Computed values

Within SCAN, Fe3N2 (I4/mmm) (under uniaxial strain of -0.75% in the [100] direction) (remark: not the ground state; doubtful: the cells may be in different spin or electronic states, so their differences needn't come from the stated change) is found to have a density of electronic states g(E) within roughly 0.4 eV on either side of the Fermi level of 0.692 states/eV per atom and a largest single-site spin moment (m_max) of 2.998 Bohr magnetons.
PdSnPt2Se8 (P-1) was studied in optPBE-vdW, where its density of electronic states g(E) within roughly 0.4 eV on either side of the Fermi level equals 0.250 states/eV per atom and its formation energy referenced to the C2/m phases of PtPdSe4 and PtSnSe4 equals 2.819 meV per atom.
TiSi4TaC6 (P3m1) (under biaxial strain of +1.2% in the (10-10) plane) was studied in WC (remark: doubtful: the average over energy may be far from the value at the Fermi level itself, and can even change the other way), where its density of electronic states g(E) within roughly 0.4 eV on either side of the Fermi level equals 0.180 states/eV per atom.
Zr2PS2 (C2/m) was studied in HSE06+D3(BJ), where its density of electronic states g(E) within roughly 0.4 eV on either side of the Fermi level equals 0.263 states/eV per atom.
Sn3WS6Te2 (P3m1) was studied in r²SCAN+rVV10, where its density of electronic states g(E) within roughly 0.4 eV on either side of the Fermi level equals 0.198 states/eV per atom.
theta-Al2Cu (I4/mcm) was studied in WC, where its density of electronic states g(E) within roughly 0.4 eV on either side of the Fermi level equals 0.337 states/eV per atom.
Al6RhNi3Nb2 (I4mm) (at a pressure of 5 GPa) was studied in optB86b-vdW, where its density of electronic states g(E) within roughly 0.4 eV on either side of the Fermi level equals 0.464 states/eV per atom.
Au5Ta (P2/m) was studied in r²SCAN, where its density of electronic states g(E) within roughly 0.4 eV on either side of the Fermi level equals 0.590 states/eV per atom and its maximum zone-centre vibrational frequency of the computational cell equals 152.3 cm⁻¹.
α-titanium was studied in optPBE-vdW, where its density of electronic states g(E) within roughly 0.4 eV on either side of the Fermi level equals 1.357 states/eV per atom.
Within HISS, Ga3AgBa (Fmm2) is found to have a density of electronic states g(E) within roughly 0.4 eV on either side of the Fermi level of 0.342 states/eV per atom.
Within BLYP, SnNi (P6_3/mmc) is found to have a density of electronic states g(E) within roughly 0.4 eV on either side of the Fermi level of 0.512 states/eV per atom.
Within r²SCAN, Mn6V3NbTa2 (Cmmm) is found to have a density of electronic states g(E) within roughly 0.4 eV on either side of the Fermi level of 0.355 states/eV per atom.
Within LDA, V2TiW3C6 (P3m1) is found to have a density of electronic states g(E) within roughly 0.4 eV on either side of the Fermi level of 0.494 states/eV per atom.
Within r²SCAN+rVV10, CrTe2 (Pa-3) is found to have a density of electronic states g(E) within roughly 0.4 eV on either side of the Fermi level of 0.648 states/eV per atom, a spin polarization near the Fermi level of 7.10 % and a largest single-site spin moment (m_max) of 3.369 Bohr magnetons.
Within HSE, MoWNb2 (P4/mmm) is found to have a density of electronic states g(E) within roughly 0.4 eV on either side of the Fermi level of 0.594 states/eV per atom and a maximum zone-centre vibrational frequency of the computational cell of 273.5 cm⁻¹.
Within vdW-DF-cx, Cu2PbTe3 (Cm) is found to have a density of electronic states g(E) within roughly 0.4 eV on either side of the Fermi level of 0.544 states/eV per atom.